First-principles data

| Compound | Symmetry | Case | Functional | Remark | Result |
|---|---|---|---|---|---|
| cubic Y2O3 | Ia-3 | Cu on Y's site, on the Y site with 6 O neighbours at a mean 2.28 Å, net spin 1 μB at charge -1 and 0 μB at charge -2 | r²SCAN | it has rearranged away from the named sites; such energies were too low in their lab check | vertical transition energy for radiative electron capture, initial charge state -1 0.52 eV; vertical excitation energy from the defect level to the CBM, initial charge state -2 3.42 eV |
| prereaction complex for gas-phase formation of Hf(OH)₃F and HF from Hf(OH)₂F₂ and H₂O by protonolysis | - | singlet | ωB97X-D3(BJ) | - | S − ΣS(free reactants) at 298 K, 1 bar -140.6 J/(mol K); net Hirshfeld charge on the first reactant moiety -0.20 e |
| amorphous In-Zn oxide (In:Zn = 5:1) | - | O atom (bonded to 3 In; to 4 In without the defect; 2.38 Å from the defect) at an O vacancy (charge +2; the missing O was bonded to 4 In; nearest metals In at 2.1 Å, In at 2.4 Å, In at 2.6 Å, In at 3.1 Å and In at 3.1 Å) | HSE06 on r2SCAN geometries | such values missed their lab check; a learned potential made the glass | ¹⁷O C_Q 5.92 MHz |
| initial complex formed by NiCl₂ and SiHCl₃ en route to Ni(SiCl₃)Cl and HCl via gas-phase silylation | - | triplet | ωB97M-V//ωB97X-D3(BJ) | not checked against measurements | enthalpy minus the summed enthalpies of the isolated reactants, all at 298 K -32.8 kJ/mol |
| amorphous In-Ga-Zn oxide (In:Ga:Zn = 3:2:1) | - | O atom (neighbours Zn at 1.92 Å (which has 5 O), In at 2.14 Å (5 O), In at 2.28 Å (6 O), In at 2.44 Å (5 O)), defect-free, quenched sample 4 | r2SCAN ΔSCF | not checked against measurements; a learned potential made the glass | O 1s core-level binding energy shift relative to the O average in the defect-free film -0.37 eV |
| AlN(10-10), with one NH2 on each top Al and one H on each top N | - | Cl atom (bonded to Zr; one of 4 alike) of intact adsorbed ZrCl4, coverage 1.08 per nm² | r2SCAN+rVV10 | - | Cl–Zr bond length 2.38 Å; height relative to the topmost heavy atom of the surface before adsorption 3.2 Å |
| clean w-ZnO(101̄0) | - | ligand transfer O* + POCl3 → O-POCl2* + Cl*, which hands Cl to a top Zn atom (originally bonded to 3 O), 1.34 nm² cell | transition-state theory on r2SCAN+rVV10 | not checked against measurements | log10 of the unimolecular rate constant in s⁻¹ at 150 °C, adsorbed state to transition state 9.6; log10 of the unimolecular rate constant in s⁻¹ at 250 °C, adsorbed state to transition state 10.0; log10 of the unimolecular rate constant in s⁻¹ at 350 °C, adsorbed state to transition state 10.3 |
| beta-Ga2O3 | C2/m | S on O's site next to a vacancy of Ga, on the Ga site with 4 O neighbours at a mean 1.84 Å and the O site with 3 Ga neighbours at a mean 1.87 Å, net spin 0 μB at charge +1 and 1 μB at charge 0 | r²SCAN | one charge is never the lowest (negative U); the same atoms are lower as another defect; it has rearranged away from the named sites; the host also self-traps holes; such barriers missed their lab check, and real ones can be far lower | ΔEb for hole capture, q = 0 (classical, from potential energy curves along the configuration coordinate) 0.08 eV |